Calculated properties

Calculations on RbPtNp$_2$S$_4$ in No. 63 with r²SCAN yield an avg. Bader charge (Rb) of 0.81 e, an avg. Bader charge (Pt) of -0.21 e, an avg. Bader charge (Np) of 1.88 e and an avg. Bader charge (S) of -1.09 e.
With r²SCAN, we obtain for V$_3$CrAl in No. 12 a d$_{NN}$(V–Cr) of 2.48 Å, a d$_{NN}$(V–V) of 2.53 Å and a d$_{NN}$(Cr–Al) of 2.67 Å.
With r²SCAN, we obtain for Sr$_2$ZrSnO$_6$ in No. 225 a density-of-states mass of conduction electrons of 0.39 m0, a N$_c$ at 300 K of 6.1e+18 per cm³, an energy offset of the second conduction band from the first of 0.21 eV, an effective mass of a hole (m*$_h$) of 1.9 m0, a hole DOS effective mass of 5.7 m0 and a valence band effective density of states N$_v$ at 300 K of 3.4e+20 per cm³.
With r²SCAN, we obtain for La2MgGa4Al3 in P-4m2 an avg. Bader charge (La) of 1.41 e, an avg. Bader charge (Mg) of 1.49 e, an avg. Bader charge (Ga) of -1.79 e and an avg. Bader charge (Al) of 0.95 e.
With r²SCAN, we obtain for Y$_4$RhPd$_2$ in No. 166 a formation energy per atom of -0.7 eV/atom.
With r²SCAN+rVV10, we obtain for RbPbHgBr$_5$ in No. 15 an occupied Hg 5d band centre relative to the VBM of -5.97 eV, a number of 4p electrons per bromine atom in filled states of 5.5 and an occupied Br 4p band centre relative to the VBM of -1.67 eV.
With r²SCAN, we obtain for La6Mg23C in Fm-3m a d$_{NN}$(La–C) of 2.68 Å and a d$_{NN}$(Mg–Mg) of 2.97 Å.
With r²SCAN, we obtain for La$_2$ThS$_5$ in No. 62 an avg. Bader vol. (La) of 20.8 Å³, an avg. Bader vol. (Th) of 20.0 Å³ and an avg. Bader vol. (S) of 26.7 Å³.